DFT results

crystal	symmetry	system	method	density of states within about 0.4 eV of the Fermi level [states/eV per atom]
CoAgAl4	R-3m	palladium dopant on a cobalt site, sublattice concentration 1/4	LDA	0.462
Si3C	P-4m2	aluminum dopant on a silicon site (next to 4 Si), with 4.17% aluminum	GFN1-xTB (tight binding)	0.204